Simulation summary

crystal & space group & system & functional & remark & E_form [eV] \\
\hline
Mg10LaPd2 & P-1 & neutral Mg vacancy (10-fold site), 26-atom cell, from the pure elements & r2SCAN & - & 0.98 \\
tetragonal IrTi2 & I4/mmm & neutral point defect V_Ti, 27-atom cell, Ir-rich & LDA & doubtful: it includes the strain energy of another functional's geometry & 3.17 \\
cubic AlB3N4 & P-43m & neutral point defect V_B, 32-atom cell, from the pure elements & HSE06 & - & 7.44 \\
orthorhombic CoO8Sr4Ti & Cmmm & neutral point defect V_Sr (site 2 of 2), 28-atom cell, from the pure elements & r2SCAN & - & 8.56 \\
tetragonal ScYZn6 & P4/mmm & neutral point defect V_Zn (next to 2 Sc, 4 Y and 8 Zn), 32-atom cell, from the pure elements & BLYP & doubtful: it includes the strain energy of another functional's geometry & 1.46 \\
monoclinic CGeSi2 & Cm & neutral point defect V_Si (site 3 of 8), 48-atom cell, from the pure elements & r2SCAN & - & -1.35 \\
HfPd2In & P4/mmm & neutral In-on-Pd antisite, 32-atom cell, from the pure elements & HSE06 & doubtful: it includes the strain energy of another functional's geometry & 1.79 \\
orthorhombic LiSSeTl & I2_12_12_1 & neutral point defect S_Se, 32-atom cell, from the pure elements & PBEsol+D3(BJ) & doubtful: it includes the strain energy of another functional's geometry & -0.26 \\